Formula & Symmetry & Method & Remark & Mixing energy relative to Sr3V2O8 and Sr3As2O8 in the R-3m structure [meV per atom] \\
\hline
Sr3VAsO8 & R3m & r2SCAN+D3(BJ)-ATM & doubtful: the cell and its end members may not have kept one structure & -0.057 \\